First-principles data

When C4H12N2NiO6S2 (P2_1/c) is calculated with r2SCAN+rVV10, the single-axis rms displacement u_rms (N, 298 K) is 0.122 Å, the single-axis rms displacement u_rms (H, 298 K) is 0.190 Å, the single-axis rms displacement u_rms (Ni, 298 K) is 0.108 Å, the single-axis rms displacement u_rms (C, 298 K) is 0.127 Å, the single-axis rms displacement u_rms (O, 298 K) is 0.132 Å and the single-axis rms displacement u_rms (S, 298 K) is 0.105 Å.

When PRhSe (P2_13) is calculated with r2SCAN, the single-axis rms displacement u_rms (Rh, 298 K) is 0.052 Å, the single-axis rms displacement u_rms (P, 298 K) is 0.059 Å and the single-axis rms displacement u_rms (Se, 298 K) is 0.057 Å.

We ran r2SCAN on Hf2N2Se (P6_3/mmc) and found that its single-axis rms displacement u_rms (Hf, 298 K) is 0.057 Å, its single-axis rms displacement u_rms (N, 298 K) is 0.067 Å and its single-axis rms displacement u_rms (Se, 298 K) is 0.067 Å.

We ran r2SCAN+rVV10 on Cu3Mg(OH)6Cl2 (P-3m1) and found that its single-axis rms displacement u_rms (Cu, 298 K) is 0.096 Å, its single-axis rms displacement u_rms (Mg, 298 K) is 0.094 Å, its single-axis rms displacement u_rms (O, 298 K) is 0.095 Å, its single-axis rms displacement u_rms (H, 298 K) is 0.159 Å and its single-axis rms displacement u_rms (Cl, 298 K) is 0.119 Å.